Computed values

Within transition-state theory on HSE06-D3(BJ)//r2SCAN+rVV10, the reaction O-H* + Hf(OiPr)4 → O-Hf(OiPr)3* + iPrOH (Hf(OiPr)4 = tetraisopropoxohafnium) at a full inhibitor layer of (dimethylamino)trimethylsilane (bound by SiMe3(NMe2) + H* → SiC3H9* + C2H7N; 2.8 per nm²), less one molecule per cell, on amorphous SiO$_{2}$ surface bearing 4.1 OH groups per nm² (surface cell area 1.45 nm², p = 10 Pa) (remark: not checked against measurements; crowded by its periodic images; from a constrained structure, not a true saddle; one patch of a glass that a learned potential made; the slab has a lower form; with estimated vibrations) is found to have a log10 of the net rate per site in s⁻¹ at 150 °C, for this reaction in the absence of competing ones of 2.8, a log10 of the net rate per site in s⁻¹ at 250 °C, for this reaction in the absence of competing ones of 1.3 and a log10 of the net rate per site in s⁻¹ at 350 °C, for this reaction in the absence of competing ones of 0.3.